## (11-20) Mg3P2 surface in P-3m1, no. 164, 8.3 Å thick
r²SCAN results
ionization potential: 4.50 eV

## ordered GaTe0.5Se0.5 in P3m1, no. 156, ultrathin sheet, layer number N = 1
PBE+D3(BJ) results
remark: doubtful
ionization potential: 5.41 eV